First-principles data

Compound  Symmetry  System  Functional  net magnetization [μB per atom]
C1 Mn2  C2/m  spins up-up-down-down  GGA-PBEsol  0.00